{"formula": "orthorhombic Y2Rh3Ga9", "sg": "Cmcm", "xc": "r2SCAN meta-GGA", "g(EF) [per eV per atom]": 0.27}
{"formula": "orthorhombic Ca2Zn5Al3", "sg": "Ibam", "xc": "r2SCAN meta-GGA", "g(EF) [per eV per atom]": 0.36}
{"formula": "C40 niobium disilicide", "xc": "r2SCAN meta-GGA", "g(EF) [per eV per atom]": 0.34}
{"formula": "monoclinic VPd2Pt4", "sg": "C2/m", "xc": "r2SCAN meta-GGA", "g(EF) [per eV per atom]": 0.91}
{"formula": "hexagonal iron monostannide", "xc": "r2SCAN meta-GGA", "g(EF) [per eV per atom]": 0.45}
{"formula": "orthorhombic Ca3Pd3Ge", "sg": "Cmcm", "xc": "r2SCAN meta-GGA", "g(EF) [per eV per atom]": 0.57}
{"formula": "tetragonal PuPd2Si2", "sg": "I4/mmm", "xc": "r2SCAN meta-GGA", "g(EF) [per eV per atom]": 0.85}
{"formula": "tetragonal Au4Ga3", "sg": "I4/mmm", "xc": "r2SCAN meta-GGA", "g(EF) [per eV per atom]": 0.21}
{"formula": "monoclinic NiCoMnS3", "sg": "P21/m", "xc": "r²SCAN+rVV10", "g(EF) [per eV per atom]": 0.28}
{"formula": "MgAgSb", "sg": "Pnma", "xc": "r2SCAN meta-GGA", "g(EF) [per eV per atom]": 0.069}
{"formula": "orthorhombic Mg6Zn6In", "sg": "Immm", "xc": "r2SCAN meta-GGA", "g(EF) [per eV per atom]": 0.38}
{"formula": "Mg4In5Bi2", "sg": "P-1", "xc": "r2SCAN meta-GGA", "g(EF) [per eV per atom]": 0.38}